gaseous WCl5(NHtBu), name: (tert-butylamido)pentachlorotungsten
functional: ωB97M-V//ωB97X-D3(BJ)
W 5d share of the extra electron's orbital in the relaxed anion: 67 %
Cl 3p share of the extra electron's orbital in the relaxed anion: 26 %
root-mean-square radius of the extra electron's orbital in the relaxed anion: 1.7 Å